Simulation summary

Formula; Symmetry; Case; Functional; Remark; Result
the gas-phase dissociation AcOH⁺ → CH3CO⁺ + OH; -; parent molecule: acetic acid; ωB97M-V//ωB97X-D3(BJ); not checked against measurements; reaction energy for dissociation at 0 K 1.12 eV
indium zinc oxide (amorphous, 1 In per 3 Zn); -; "O atom (bonded to 2 In and 2 Zn; 2.68 Å from the defect) at interstitial H (charge -1; as H on metal; nearest metals Zn at 1.6 Å, Zn at 1.8 Å, In at 2.2 Å, Zn at 2.6 Å and Zn at 3.4 Å)"; HSE06 on r²SCAN geometries; "such values missed their lab check; a learned potential made the glass; usually not the lowest form at this charge; includes a lasting rearrangement of the glass"; ¹⁷O quadrupole coupling C_Q (eQV_zz/h) 2.77 MHz
gaseous TaCl4(NH2)⁺; -; doublet, cation of: amidotetrachlorotantalum; ωB97X-D3(BJ); -; widest Cl–Ta–N angle 176 degrees
P21/c monoclinic phase of Hf₀.₅Zr₀.₅O₂ with Al dopants on 3.12% of cation sites and Ta co-dopants on 3.12%; -; stress-free, Hf₁₅Zr₁₅AlTaO₆₄ SQS supercell, one configuration; HSE06 on r²SCAN+rVV10 geometries; not checked against measurements; calculated bandgap (counting any defect levels) 5.18 eV
the gas-phase dissociation MoO2H⁺ (rearranged) → Mo(O)H + O⁺; -; -; ωB97M-V//ωB97X-D3(BJ); "not checked against measurements; unsure, as CCSD(T) disagrees"; reaction energy for dissociation at 0 K 12.27 eV
intermediate of the gas-phase ligand exchange ScCp3 + Al(CH3)3 → Sc(CH3)Cp2 + Al(CH3)2Cp; -; S = 0, new bonds formed and old bonds not yet broken; ωB97M-V//ωB97X-D3(BJ); not checked against measurements; relative enthalpy at 298 K (vs. separated reactants) -42.1 kJ/mol
I2 stacking fault on (0001) in a random wurtzite Al0.75Sc0.25N alloy; -; before any segregation; r2SCAN meta-GGA; -; increase in separation across the fault, along the fault normal 0.177 Å
substitutional tungsten (W_Ga) with additional hydrogen near the a-Al₂O₃/a-InGaZnO₄ heterointerface; -; d_int = 6.7 Å (in a-InGaZnO₄, from interface #1); HSE06 hybrid DFT; one site in one model; total spin magnetic moment (q = +4) 0.00 Bohr magnetons
one Rh atom on unsupported monolayer 1H-MoS₂ with a 21.8° tilt boundary of pentagon-heptagon pairs, Mo-Mo bonded; -; -; r²SCAN+rVV10; this method missed its lab check; "E_bind at the most favourable binding site, free-atom reference, positive when bound 5.15 eV; ETS (through-sheet penetration, free atom = 0) -3.67 eV; formation energy at the most stable site, referenced to bulk Rh 0.64 eV; formation energy of the pass-through transition state, referenced to bulk Rh 2.12 eV; most favourable site energy, adatom on the perfect sheet taken as zero -2.16 eV; ETS for penetration vs. adatom on the pristine sheet -0.69 eV"
gas-phase dissociative ionization e⁻ + HfF(NMe2)3 → HfF(NMe2)2⁺ + NMe2 + 2 e⁻; -; -; PBE0-D3(BJ)//ωB97X-D3(BJ); not checked against measurements; 0 K thermochemical threshold energy 9.90 eV
pristine (110) facet of Mo; -; ordered monolayer of the sulfonic acid C12H26O3S (R-SO3H → RSO3* + ½ H2, R = dodecyl), 3.58 molecules/nm², 1 per cell; optB88-vdW on rev-vdW-DF2 geometries; not checked against measurements; energy of reaction per attached molecule starting from the unfunctionalised substrate and the gas (negative if downhill) -3.87 eV
GaN; No. 186; wurtzite-type, under isotropic tension; r2SCAN meta-GGA; not checked against measurements; ideal strength normalized by the triaxial modulus 3B 0.053
ordered Mg₀.₁₂₅Zn₀.₈₇₅Se; No. 216; Zr_Mg, chemically ordered alloy; r²SCAN with HSE06 band edges; -; "zero-phonon line energy E_ZPL for capture of a hole by the defect with charge +1 1.50 eV; structural relaxation energy after a defect of charge +1 captures a hole 0.27 eV; avg. phonon energy (h⁺ capture at q = +1) 25 meV; lower-bound estimate of the Huang–Rhys parameter S for hole trapping in charge state +1 10.6; classical hole capture barrier from the configuration coordinate diagram (initial charge +1) 1.42 eV; emission bandwidth at 300 K for hole capture by a center of charge +1 0.29 eV"
surface reaction Mo(NH)(CO)₃(ads) → Mo(CO)₃(ads) + NH(ads) on Mo/N-terminated β-Mo₂N(001); -; -; RPBE//rev-vdW-DF2; -; transition-state energy relative to the adsorbed reactant 0.61 eV
N occupying an interstitial site at the CsCl-type RuAl Σ5 (310)/[001] symmetric tilt grain boundary; -; solute coverage 3.55 atoms/nm²; LAK + Landauer transport; the same calculation in r2SCAN missed its lab check on pure metals' clean boundaries; "additional specific resistance due to the solute 0.95 fΩ m²; Sharvin-corrected specific resistance 3.51 fΩ m²; mean electron reflectance 82.0 %; Landauer G/A 0.2339 ×10¹⁵ S/m²"
monoclinic ZrO2; P21/c; La on Zr's site, charge +2, spin 3/2, about C1 symmetry, nucleus: O with 3 Zr at 2.09 to 2.27 Å and 1 O at 2.31 Å, 5.33 Å from the atom with the most spin; HSE06 hybrid DFT; a lower, rearranged state exists; "Fermi contact hyperfine coupling a_iso of ¹⁷O -18.3 MHz; anisotropic ¹⁷O hyperfine coupling constant b (A∥ = a + 2b) -22.4 MHz; ¹⁷O quadrupole coupling constant -7.01 MHz; quadrupolar asymmetry parameter ηQ 0.22; integrated spin magnetization in the atom's Voronoi volume 0.424 electrons; s-projected spin magnetization within the atom's PAW sphere 0.010 electrons"
β-N₄Si₃; -; Auᵢ, roughly C_3h geometry, net charge 0, spin-1/2 state; HSE06 hybrid DFT; -; "summed spin population Σρ(Au) 0.45 electrons; summed spin population Σρ(N) 0.49 electrons; summed spin population Σρ(Si) 0.07 electrons"
the gas-phase reaction MnCp(C2H4)(CO)2 → MnCp(CO)2 + C2H4; -; -; ωB97M-V//PBE0-D3(BJ); "this method missed its lab check; unsure, as CCSD(T) disagrees; a ground state's spin is unsure"; "bond dissociation energy at 298 K (as an enthalpy) 113.5 kJ/mol; ΔG (298 K, 1 bar) 55 kJ/mol; ΔG (500 K, 1 bar) 15 kJ/mol; ΔG (700 K, 1 bar) -23 kJ/mol"
ordered Hf₀.₅Zr₀.₅O₂; No. 65; Taᵢ; HSE06 hybrid DFT; "a lower state may be missing; spin-orbit coupling matters here, and is left out; less sure for a partly filled d or f shell; a charge may not be stable; the carriers may be the host's own; the host's gap may be too narrow; this method missed its lab check"; "transition level ε(1−/2−) measured from the VBM 5.00 eV; transition level ε(1−/2−) measured down from the CBM 0.32 eV; transition level ε(2−/3−) measured from the VBM 5.09 eV; transition level ε(2−/3−) measured down from the CBM 0.23 eV"
an extra Cu atom in borophosphosilicate glass with three B and two P to 14 Si; -; charge +2, Fermi level at mid-gap, mean over cells' lowest sites; DD-PBE0 on r²SCAN geometries; "not checked against measurements; the glass is a bond-switching model"; solution energy relative to a free Cu atom -1.30 eV
pristine cobalt (0001) substrate; -; "N atom (in C6H15NSi; bonded to 2 C and Si) of reacted SiH3(NiPr2) (split into C6H15NSi (on Co) and 2 × H (on Co)), at a coverage of 1.19/nm²"; r²SCAN ΔSCF on r²SCAN+rVV10 geometries; "its lab check passed, but had no case like this; other products may be lower; the hole is probably overscreened in this small cell"; N 1s binding energy (referenced to the Fermi level, calibrated to one measured line) 398.27 eV
clean C54-TiSi₂(001) surface; -; "reaction Hf(OiPr)4 → Hf(OiPr)3* + OiPr* (with further changes of bonds; Hf(OiPr)4 = tetraisopropoxohafnium), 1.57 nm² supercell, gas pressure 10 Pa"; transition-state theory on r²SCAN+rVV10; "this method missed its lab check on sticking probabilities; a higher saddle may lie on the way; a lower path may exist; includes a rearrangement of the surface; other bonds change too; the slab has a lower form"; "log10 of the pre-exponential factor for the reaction from the adsorbed state in s⁻¹ at 250 °C 12.6; log10[k(250 °C)/s⁻¹] for the adsorbed precursor state reacting 4.6"
AlNi; No. 221; (4 4 -1) face, miscut from (110), not reconstructed, energetically preferred edge in PBEsol at the middle of the chemical potential range, most undercoordinated atom aluminum with 7 neighbors, 0.5 Al atoms per period above the bulk-plus-terrace count; RPBE on rescaled PBEsol geometries; not checked against measurements; surface energy γ (chemical potentials midway between the pure elements' limits) 1.57 J/m²
an O vacancy with added 2 H near the interface of amorphous SiO2 on amorphous InGaZnO4 (model 2); -; 1.7 Å into the amorphous SiO2 from interface 1; r2SCAN meta-GGA; "one site in one model; not checked against measurements"; binding energy (positive if bound) relative to 2 separate atoms of interstitial H 5.0 Å into the amorphous SiO₂, Fermi level at the CBM of amorphous InGaZnO₄ 2.17 eV